Simulation summary

- Ce2TaWN6 in P2_1/c: DFT-r2SCAN shortest W–N bond length 2.01 Å, shortest Ta–N bond length 2.06 Å, shortest Ce–N bond length 2.36 Å
- MoNi5Zn4 in P4/mmm: DFT-r2SCAN bulk modulus 186 GPa
- NbFe6Al6 in Immm: DFT-r2SCAN magnetization 0.81 T, spin polarization of the density of states at the Fermi level 11 %
- C6H6AgClO4 in Cmcm: r²SCAN+rVV10 shortest H–C bond length 1.08 Å, shortest O–Cl bond length 1.45 Å, shortest Ag–C bond length 2.52 Å
- K2CrP2S7 in C2/m: r²SCAN+rVV10 energy separation to the next valence band of the same spin 0.01 eV
- In3VCl6 in P2_1/c: r²SCAN+U+rVV10 calculated energy band gap 0.6 eV
- BaCaMgCl6 in P-31c: r²SCAN+rVV10 volume per atom 29 Å³/atom
- LaCuAl3 in I4mm: DFT-r2SCAN bulk modulus 86 GPa